According to DFT (PBEsol), the band of the O-H stretch of hydrogen-bonded OH bonded to Si (the higher in wavenumber of 2 such; one mode per cell) at the reacting site after the step (O)2Hf(NEtMe)2* + H2O → (O)2Hf(NEtMe)(OH)* + HNEtMe (earlier: Hf(NEtMe)4 binds at O-H and loses NEtMe as HNEtMe, then the grafted group loses NEtMe as HNEtMe to another O-H) on amorphous SiO₂ surface carrying 4.1 × 10¹⁴ OH/cm² (1.5 nm² cell) (remark: one small patch, and a learned potential made the glass; the product may have lower forms) has a mean bond length ⟨r⟩ of the stretching bonds of 0.993 angstrom.